With r2SCAN, we obtain for Mg₈NiCu₂ [#12] a minimum Mg–Ni interatomic distance of 2.62 Å and a minimum Mg–Cu interatomic distance of 2.65 Å.
With r2SCAN, we obtain for La₂RhPt₃P₄ [#115] a minimum Pt–P interatomic distance of 2.41 Å, a minimum Rh–P interatomic distance of 2.49 Å and a minimum La–P interatomic distance of 3.20 Å.
With r2SCAN, we obtain for Zr₇Ag [#225] a minimum Zr–Ag interatomic distance of 3.16 Å and a d_NN(Zr–Zr) of 3.16 Å.
With r2SCAN+rVV10, we obtain for C₂₀H₁₃ClO₃ [#2] a minimum C–H interatomic distance of 1.08 Å, a minimum C–O interatomic distance of 1.21 Å, a d_NN(C–C) of 1.39 Å and a minimum C–Cl interatomic distance of 1.73 Å.
With r2SCAN, we obtain for Co₂HfGe [#63] a minimum Co–Ge interatomic distance of 2.40 Å and a minimum Co–Hf interatomic distance of 2.73 Å.
Calculations on Ba₂NpHfO₆ [#12] with r2SCAN+U yield a minimum Hf–O interatomic distance of 2.09 Å, a minimum Np–O interatomic distance of 2.24 Å and a minimum Ba–O interatomic distance of 2.73 Å.
With r2SCAN, we obtain for BaY₂Mo₄O₁₆ [#15] a minimum Mo–O interatomic distance of 1.71 Å, a minimum Y–O interatomic distance of 2.29 Å and a minimum Ba–O interatomic distance of 2.66 Å.
Calculations on ZnAlPS [R3m] with r2SCAN yield a minimum Al–S interatomic distance of 2.31 Å and a minimum Zn–P interatomic distance of 2.33 Å.
Calculations on NbS2Br2 [P-1] with r2SCAN+rVV10 yield a d_NN(S–S) of 2.01 Å, a minimum Nb–S interatomic distance of 2.48 Å and a minimum Nb–Br interatomic distance of 2.73 Å.
Calculations on LaMgNiIn₃ [#51] with r2SCAN yield a minimum Mg–Ni interatomic distance of 2.56 Å, a minimum Ni–In interatomic distance of 2.75 Å and a minimum La–Ni interatomic distance of 3.00 Å.
With r2SCAN, we obtain for Nb₅P₄ [#87] a minimum Nb–P interatomic distance of 2.55 Å.
Calculations on Li3Ni4SbO8 [C2/m] with r2SCAN+U yield a minimum Sb–O interatomic distance of 1.98 Å, a minimum Li–O interatomic distance of 2.06 Å and a minimum Ni–O interatomic distance of 2.06 Å.